potassium chromium hydride (K$_3$CrH$_6$) (space group Fm-3m) was studied in HLE16, where its largest on-site spin moment equals 3.489 Bohr magnetons.
PbFCl-type HoSF (100) (d$_{slab}$ = 5.6 Å) was studied in PBEsol, where its largest on-site spin moment equals 3.788 Bohr magnetons.
Within PBEsol, As substituting for Cu in delafossite LaCuO2 (space group R-3m) (1 in 8) (remark: doubtful: differences from other cells or methods may come from unequal k-meshes, smearings or other settings) is found to have a largest on-site spin moment of 0.413 Bohr magnetons.
barium iron tantalum oxide (Ba$_2$FeTaO$_6$) (space group P4/mmm) was studied in HSEsol (remark: not the ground state), where its largest on-site spin moment equals 4.168 Bohr magnetons.
intermetallic Rh$_2$Pd$_{13}$ (space group P-1) was studied in HISS (remark: doubtful), where its largest on-site spin moment equals 1.739 Bohr magnetons.
MnIr2Co (space group P4/mmm) was studied in HSE03, where its largest on-site spin moment equals 3.845 Bohr magnetons.
The (001) face of thallium iron bromide (TlFeBr$_4$) (space group Pnna) (d$_{slab}$ = 5.1 Å) was studied in PBEsol (remark: not the ground state), where its largest on-site spin moment equals 3.642 Bohr magnetons.
The (110) surface of VNbO4 (space group C2/c) (8.8 Å film) was studied in HSE06, where its largest on-site spin moment equals 1.625 Bohr magnetons.
trirutile Ta$_2$VO$_6$ was studied in BEEF-vdW (remark: not the ground state), where its largest on-site spin moment equals 2.387 Bohr magnetons.
Br6 Ge1 Mn2 (space group C2/m) was studied in LDA, where its largest on-site spin moment equals 4.339 Bohr magnetons.
Within HSE06, Cd substituting for Tl in KTlI2 (space group R-3m) (1 in 7) (remark: doubtful) is found to have a largest on-site spin moment of 0.553 Bohr magnetons.
intermetallic UPt (space group Cmcm) was studied in BEEF-vdW (remark: doubtful: this method may have relaxed the cell to another structure than the given one), where its largest on-site spin moment equals 1.222 Bohr magnetons.
Within HISS, the (100) face of europium carbide (EuC$_2$) (space group I4/mmm) (d$_{slab}$ = 3.8 Å) is found to have a largest on-site spin moment of 6.845 Bohr magnetons.
A neutral Sb vacancy (site 2 of 2) in In2Al5As5Sb2 (space group Cm) (42-atom cell) was studied in r2SCAN, where its largest on-site spin moment equals 0.090 Bohr magnetons.
Co replacing Cu (Co$_{Cu}$) in L12 Pd$_3$Cu (substituted fraction x = 1/8) was studied in PBEsol, where its largest on-site spin moment equals 2.080 Bohr magnetons.
NaMoTl2F6 (space group Fm-3m) was studied in HLE16, where its largest on-site spin moment equals 2.836 Bohr magnetons.